TiAuZn in P4mm; SOGGA; formation energy from the elements -0.30 eV/atom
Al5PtNi4 in P4/mmm, tetragonal; WC (remark: doubtful: it includes the strain energy of another functional's geometry); formation energy from the elements -0.72 eV/atom